Compound, Space group, System, Functional, Remark, Result
monoclinic YSc4In2N7, C2/m, -, r2SCAN meta-GGA, -, a-axis length 10.68 angstrom; b 3.266 angstrom; c lattice constant 9.852 angstrom
orthorhombic Pd4BiAs3(010) surface, Imm2, 18.0 Å film, DFT (PBEsol), -, WF 4.96 eV
monoclinic HgTl2SnI4, C2/m, "neutral I self-interstitial, 24-atom cell, from the pure elements", MACE-MPA-0+D3(BJ) (machine-learned potential), -, E_f -0.32 eV
triclinic YAu8Al4, P-1, "neutral Y on the Au site (next to 4 Al, 5 Au and 1 Y), 26-atom cell, from the pure elements", HSE06 hybrid DFT, doubtful: it includes the strain energy of another functional's geometry, E_f -1.49 eV
Mo2SnS6, P3m1, "neutral Sn-on-S antisite (site 4 of 6), 36-atom cell, from the pure elements", PET-OMAD-S (machine-learned potential), doubtful: it includes the strain energy of another functional's geometry, E_f 2.23 eV
MgLa2VO6, R-3, -, PET-OMat-S (machine-learned potential), -, volume per atom 12.3 Å³ per atom
cubic HfIrCoIn, F-43m, -, r2SCAN meta-GGA, -, DOS within ~0.4 eV of EF 0.315 states/eV per atom; DOS spin polarization near EF 60.66 %; maximum local spin moment 1.391 μB
monoclinic ScAl2B3N6, Cm, "Sn substituting for Al (site 2 of 2), 1 in 6", GAM, -, total magnetization of the cell 1 μB; maximum local spin moment 0.361 μB
monoclinic ZrTeS4, P2/m, -, r2SCAN+D3(BJ), doubtful, electron effective mass 0.29 m_0
InGa2As3, C2221, "(110) surface, 16.5 Å film", HISS, -, computed bandgap energy 1.59 eV
orthorhombic Nb12Al3Sn, Pmmm, "neutral Al on the Nb site (site 2 of 5), 32-atom cell", optPBE-vdW, -, DOS within ~0.4 eV of EF 1.051 states/eV per atom
Sc4In2AlN7, C2/m, "Ti substituting for Sc (site 2 of 2), 1 in 8", SevenNet-l3i5+D3(BJ) (machine-learned potential), -, ΔE_sub 0.82 eV